Calculated properties

| crystal | system | method | remark | ω_harm [1/cm] | ω_harm (D in place of H) [1/cm] |
|---|---|---|---|---|---|
| α-cristobalite SiO2(101) with 4.9 single silanols per nm² | band of the O-H stretch of hydrogen-bonded OH bonded to Hf and Si (one mode per cell) at the reacting site before the step O-HfBr3* + H2O → O-HfBr2(OH)* + HBr (earlier: HfBr4 binds at O-H and loses Br as HBr), 1.6 nm² cell | r²SCAN+rVV10 | such values missed their lab check in r2SCAN+rVV10 | 3511 | 2557 |